First-principles data

gaseous BFI, name: fluoroiodoboron | binary-encounter-Bethe (BEB) theory on G0W0 levels//ωB97X-D3(BJ) (remark: not checked against measurements) | total EI cross section (70 eV): 8.06 Å² | total EI cross section (100 eV): 7.65 Å² | total EI cross section (200 eV): 5.91 Å² | total EI cross section (500 eV): 3.43 Å² | total EI cross section (1000 eV): 2.08 Å²
amorphous In-Ga-Zn oxide (In:Ga:Zn = 1:1:4), Zn atom (bonded to 4 O at 1.90 to 2.06 Å), defect-free, quenched sample 5 | LAK on r²SCAN geometries (remark: such values missed their lab check; a learned potential made the glass) | ⁶⁷Zn C_Q: -20.8 MHz
reduced-density amorphous InGaZnO4 (ρ = 5.53 g cm⁻³), O atom (bonded to 1 In, 1 Ga and 1 Zn; 2.83 Å from the defect) (the higher in coupling of 2 such) at an O vacancy holding two H (charge 0; as two H on metals; the missing O was bonded to 3 In and 1 Ga; nearest metals Ga at 1.9 Å, In at 2.3 Å, In at 2.4 Å, In at 2.8 Å and Zn at 3.3 Å) | r2SCAN (remark: such values missed their lab check; a learned potential made the glass; includes a lasting rearrangement of the glass; the sign means little, as η is near 1) | ¹⁷O QCC (C_Q): 4.04 MHz | EFG tensor asymmetry: 0.96
MoOCl3···H2O2 precursor complex on the gas-phase protolysis pathway to MoO(OOH)Cl2 + HCl, doublet state | ωB97X-D3(BJ) | entropy relative to the separated reactants at 298 K and 1 bar: -175.2 J/(mol K) | Hirshfeld partial charge summed over the first reactant's atoms: -0.14 e | N_α − N_β on the first reactant fragment: 0.99
amorphous In2O3, In atom (bonded to 6 O; 3.49 Å from the defect) at interstitial H (charge -1; as a hydroxyl; nearest metals In at 2.6 Å, In at 2.7 Å, In at 2.9 Å, In at 3.2 Å and In at 3.2 Å) | HSE06 on r²SCAN geometries (remark: such values missed their lab check, which had only other elements; a learned potential made the glass; metals trap two of the electrons, and in HSE06 such forms are almost never as stable as charge +1; includes a lasting rearrangement of the glass) | ¹¹⁵In quadrupolar coupling constant C_Q: 258 MHz
Cl adatom on Si-terminated tetragonal WSi2(112) at an initial O coverage of 12.9 nm⁻², periodic surface cell of 1.24 square nanometres | rev-vdW-DF2 (remark: the surface itself rearranges; may include a further rebuilding of the surface) | q_ads (Bader): -0.73 e | adsorbate-induced work function change: -0.18 eV | maximum harmonic vibrational wavenumber of the adsorbate: 381 cm^-1
rutile stannic oxide, substitutional Cu on the Sn site (Cu_Sn), total spin moment of 3 μB in the 0 charge state and 2 μB in the -1 charge state | HISS (remark: the spin is unsure; such barriers missed their lab check, and real ones can be far lower) | Marcus barrier height for electron trapping at the defect with charge 0: 0.38 eV | Marcus barrier for valence-band hole capture by the -1 charge state: 0.01 eV
aluminum nitride, substitutional Ca on the Al site next to an Al vacancy defect (Ca_Al–Vac_Al), total spin moment of 2 μB in the +2 charge state and 1 μB in the +1 charge state | HSE06 (remark: the same atoms are lower as another defect) | transition level ε(+2/+1) measured from the VBM: 0.70 eV | transition level ε(+2/+1) measured down from the CBM: 4.89 eV